DFT results

[DFT (r2SCAN)] monoclinic Rb6ClBr5 (space group C2/m), -1% biaxial strain in the (100) plane: average electron effective mass = 0.34 m_0
[LAK] tetragonal K2BaGeO4 (space group I-4): average electron effective mass = 0.43 m_0
[r2SCAN+D3(BJ)] sulvanite-type Cu3TaSe4 (space group P-43m), +1.6% uniaxial strain along [111]: average electron effective mass = 1.05 m_0
[optB88-vdW] monoclinic In2GaYN4 (space group Pm), at 6 GPa: average electron effective mass = 0.13 m_0
[WC] orthorhombic Cd3SeTe2 (space group Imm2), -0.75% biaxial strain in the (010) plane: average electron effective mass = 0.05 m_0
[DFT (PBE)] Hf3ZrO8 (space group C2/c): average electron effective mass = 0.96 m_0
[DFT (r2SCAN)] rhombohedral CdMg4S3Se2 (space group R3m): average electron effective mass = 0.26 m_0
[DFT (r2SCAN)] monoclinic GePS3 (space group Pc): average electron effective mass = 0.68 m_0
[DFT (r2SCAN)] rhombohedral ordered Sn0.3Si0.7 (space group R3m) (remark: doubtful): average electron effective mass = 0.26 m_0
[SCAN] Cd3HgZn2Te6 (space group P3m1), at 3 GPa: average electron effective mass = 0.06 m_0
[PW91] rhombohedral InGaO3 (space group R3c), +1.5% biaxial strain in the (11-20) plane: average electron effective mass = 0.14 m_0
[DFT (LDA)] monoclinic ordered Hf0.5Ti0.5O2 (space group P2_1/m) (remark: doubtful): average electron effective mass = 2.69 m_0
[DFT (PBEsol)] 2H-carborundum: average electron effective mass = 0.35 m_0 [observed: SiC (α, wurtzite, P63mc): electron mass 0.6 m_e]
[DFT (r2SCAN)] tetragonal ordered Ge0.5Si2.5N4 (space group I-4), +1% biaxial strain in the (110) plane: average electron effective mass = 0.77 m_0
[DFT (r2SCAN)] rock-salt MgS (space group Fm-3m), +1.8% shear strain between [001] and [110] (remark: doubtful): average electron effective mass = 0.35 m_0
[DFT (PBE)] Lu2ScAlO6 (space group P4/mmm): average electron effective mass = 0.46 m_0